{"compound": "bilayer of GaSe-type Ga2SSe (S-Ga-Ga-Se from the bottom) on ZrS2 in AbC BccB stacking", "system": "atomic planes listed from the bottom, A/B/C for anions, layers strained to share one in-plane unit cell", "method": "rev-vdW-DF2", "remark": "not checked against measurements; sensitive to the choice of valence shells", "energy relative to AbC AbbA stacking [meV per unit cell]": 18.52, "interlayer spacing between the facing atomic planes [Å]": 3.102}
{"compound": "parallel bilayer of GaSe-type AlSe on HfSe2 midway between AbC AbbA and AbC BccB stacking", "system": "atomic planes listed from the bottom, A/B/C for anions, layers strained to share one in-plane unit cell", "method": "r²SCAN+rVV10", "remark": "not checked against measurements", "energy relative to AbC AbbA stacking [meV per unit cell]": 18.59, "interlayer spacing between the facing atomic planes [Å]": 3.380, "electrostatic potential step (vacuum above minus below) [mV]": 71.0}
{"compound": "bilayer of GaSe-type GaInS2 (S-In-Ga-S from the bottom) on ZrS2 with its upper layer shifted 7/12 of the cell's long diagonal from AbC CaaC stacking", "system": "bottom-to-top lettering, capital letters mark anions, one common strained lattice for all layers, AbC AbbA registry at 1/3", "method": "r²SCAN+rVV10", "remark": "not checked against measurements", "energy relative to AbC AbbA stacking [meV per unit cell]": 14.70, "interlayer spacing between the facing atomic planes [Å]": 3.152, "electrostatic potential step (vacuum above minus below) [mV]": 425.9}
{"compound": "a bilayer of GaSe-type Ga2SeTe (Se-Ga-Ga-Te from the bottom) on SnSe2 in AbC CaaC stacking", "system": "sites lettered from the bottom, anions in capitals, strained to a common lattice", "method": "rev-vdW-DF2", "remark": "not checked against measurements; rough, as the gap is nearly or fully closed; sensitive to the choice of valence shells", "energy relative to AbC AbbA stacking [meV per unit cell]": 92.95, "interlayer spacing between the facing atomic planes [Å]": 3.825}